crystal, space group, theory, remark, result
Na2SrSnCl6, "R3, no. 146", DFT (PBEsol), -, hole eff. mass (directional harmonic avg.) 3.806 m_0; Voigt–Reuss–Hill shear modulus 7.72 GPa; Young's modulus E in the Hill approximation 20.77 GPa; C11 34.06 GPa; C12 20.20 GPa
RbKZn2P2, "P-3m1, no. 164", TASK, -, hole eff. mass (directional harmonic avg.) 0.252 m_0
BeCdGe2As4, "I-4, no. 82", DFT (PBEsol), -, hole eff. mass (directional harmonic avg.) 0.081 m_0; Voigt–Reuss–Hill shear modulus 38.24 GPa; Young's modulus E in the Hill approximation 96.43 GPa; C11 101.9 GPa; C12 49.60 GPa
Mg3AsClI2, Pm, r2SCAN meta-GGA, doubtful, hole eff. mass (directional harmonic avg.) 0.581 m_0
CsRbLi4As2, "Pmm2, no. 25", PBEsol+D3(BJ), doubtful, hole eff. mass (directional harmonic avg.) 0.417 m_0
Ti2Pd2GeSi, "R3m, no. 160", WC, -, hole eff. mass (directional harmonic avg.) 0.869 m_0
Li2LaInO4, "I-42m, no. 121", r²SCAN+D3(BJ)-ATM, doubtful, hole eff. mass (directional harmonic avg.) 3.154 m_0
Be2GeSiAs4, "I-4, no. 82", HISS, -, hole eff. mass (directional harmonic avg.) 0.221 m_0
Cs5RbAu2Br4, "C2, no. 5", r2SCAN meta-GGA, doubtful, hole eff. mass (directional harmonic avg.) 1.515 m_0
BeMg3Te2S2, "Cm, no. 8", v2-sregTM, -, hole eff. mass (directional harmonic avg.) 0.639 m_0
Rb3YBr6, "R-3, no. 148", DFT (PBEsol), doubtful, hole eff. mass (directional harmonic avg.) 4.532 m_0
AgCu2VSe4, "P-42m, no. 111", TM, -, hole eff. mass (directional harmonic avg.) 0.602 m_0
Cd3Zn2S4Te, "R3m, no. 160", EV93, -, hole eff. mass (directional harmonic avg.) 0.348 m_0
LaAlTe2, "Pm, no. 6", MN15-L, -, hole eff. mass (directional harmonic avg.) 0.170 m_0
Y2SSe2, "C2/m, no. 12", DFT (PBEsol), -, hole eff. mass (directional harmonic avg.) 0.519 m_0; Voigt–Reuss–Hill shear modulus 30.63 GPa; Young's modulus E in the Hill approximation 75.45 GPa; Voigt-Reuss-Hill Poisson ratio ν_VRH 0.232; longitudinal acoustic velocity (polycrystalline average) 4.377 km s⁻¹
AlB2PAs2, "Imm2, no. 44", DFT (PBEsol), -, hole eff. mass (directional harmonic avg.) 0.259 m_0; Voigt–Reuss–Hill shear modulus 82.22 GPa; Young's modulus E in the Hill approximation 199.6 GPa; Voigt-Reuss-Hill Poisson ratio ν_VRH 0.214; empirical Vickers hardness estimate 12.41 GPa
Ba2TlVO6, "Fm-3m, no. 225", SCAN, doubtful, hole eff. mass (directional harmonic avg.) 1.496 m_0
Ag2ZnCl4, "I-4, no. 82", r²SCAN+D4, -, hole eff. mass (directional harmonic avg.) 2.456 m_0
MgZn2Ga2O6, "R3m, no. 160", r2SCAN meta-GGA, -, hole eff. mass (directional harmonic avg.) 1.417 m_0
CuAlSi2O6, "R32, no. 155", r2SCAN meta-GGA, doubtful, hole eff. mass (directional harmonic avg.) 3.102 m_0
Al5NPAs3, "Cm, no. 8", HSE06 hybrid DFT, -, hole eff. mass (directional harmonic avg.) 0.414 m_0
MgGa2PbN4, I-42m, DFT-LDA, -, hole eff. mass (directional harmonic avg.) 0.262 m_0
SrCdO2, "Pnma, no. 62", r2SCAN meta-GGA, -, hole eff. mass (directional harmonic avg.) 1.464 m_0
NaZnIrH6, "F-43m, no. 216", TASK, -, hole eff. mass (directional harmonic avg.) 0.873 m_0